First-principles data

Q: What does HSEsol give for the (11-20) surface of Au2In2SnBi in R3m (6.9 Å film) (remark: doubtful: it includes the strain energy of another functional's geometry)?
A: The surface energy γ is 0.7 J m-2.

Task: estimate the PET-MAD-S 1.6 (machine-learned potential) result for the (110) surface of CsCl-type ScAu (thickness t = 19.0 Å).
Answer: surface energy γ 1.3 J m-2

Task: estimate the r²SCAN+rVV10 result for a Nb dopant on a Ti site (Nb(Ti)) in Fe1 Ti2 V3 in R-3m, no. 166 (12.5% Nb-doped).
Answer: DOS near EF (about ±0.4 eV) 0.857 states/eV per atom

Task: estimate the r2SCAN meta-GGA result for Fe2 Ni2 Pd1 Pt2 in C2/m, no. 12.
Answer: DOS near EF (about ±0.2 eV) 0.764 states/eV per atom, spin polarization around the Fermi energy -65.00 % and largest local spin magnetic moment μ_spin 3.202 Bohr magnetons

Q: What does r2SCAN meta-GGA give for Al6 Co1 Ni1 Pt2 in Pm, no. 6?
A: The average distance between Ni and its 11 nearest neighbours is 2.577 Å and the average distance between Co and its 11 nearest neighbours is 2.564 Å.

Q: What does r2SCAN meta-GGA give for the neutral P vacancy (VP) (site 1 of 2) in Al4 N1 P3 in Amm2, no. 38 (32-atom supercell)?
A: The avg. 1NN radial relaxation around the defect (+ outward, − inward) is -0.086 Å and the largest displacement of a host atom is 0.356 Å.

Q: What does HSE06 hybrid DFT give for a film, in (10-11) orientation, of Ag1 Cu2 Sn4 (roughly 7 angstroms thick, using the ordered phase's crystallographic axes, outermost tin atoms replaced by bismuth)?
A: The DOS near EF (about ±0.2 eV) is 0.275 states/eV per atom.

Q: What does r2SCAN meta-GGA give for TaNb3Ni4Si4 in Pm?
A: The cell volume per atom is 13 Å^3/atom.

Q: What does BLYP give for Ag2 F5 Pd1 in C2/c, no. 15 (remark: doubtful: it includes the strain energy of another functional's geometry)?
A: The E_f is -1.3 eV/atom.

Task: estimate the HSE06 hybrid DFT result for a Se dopant on a Sb site (SeSb) (site 2 of 2) in As1 Ga6 P3 Sb2 in P3m1, no. 156 (site fraction 1/6).
Answer: calculated largest spacing between adjacent energy levels near the Fermi level 0.221 eV and calculated HOMO-LUMO energy gap ΔEHL 0.000 eV

Q: What does PET-MAD-S 1.6+D3(BJ) (machine-learned potential) give for Cd1 S1 Se2 Zn2 in I-4m2, no. 119?
A: The shear modulus (VRH average) is 23.76 GPa, the VRH Young's modulus is 63.29 GPa, the elastic tensor component C11 is 100.7 GPa, the elastic tensor component C12 is 31.98 GPa, the elastic tensor component C13 is 53.17 GPa and the elastic tensor component C33 is 86.34 GPa.

Q: What does HSE06 hybrid DFT give for Co2 Ir1 Pt1 in R-3m, no. 166?
A: The calculated band-gap energy is 0.0 eV.

Q: What does HSE06 hybrid DFT give for the (001) surface of aragonite CaCO3 in Pnma (11.9 Å film)?
A: The calculated Eg (direct) is 5.516 eV.

Task: estimate the HSE06 hybrid DFT result for the (100) surface of Al1 As2 B1 in P-4m2, no. 115 (thickness t = 12.8 Å).
Answer: conduction band minimum below the vacuum level 4.5 eV

Q: What does DFT (PBEsol) give for the neutral O vacancy (VO) (site 3 of 7) in Cu1 Gd2 O14 S2 Te2 in P-1, no. 2 (42-atom supercell)?
A: The avg. 1NN radial relaxation around the defect (+ outward, − inward) is -0.303 Å and the largest displacement of a host atom is 0.692 Å.

Q: What does DFT (PBEsol) give for Hf8 Os1 Ru3 Ti4 in I4/mmm, no. 139 (remark: doubtful: the cell and its end members may not have kept one structure)?
A: The mixing energy relative to Hf₂TiRu and Hf₂TiOs in the P4/mmm structure is -0.632 meV per atom.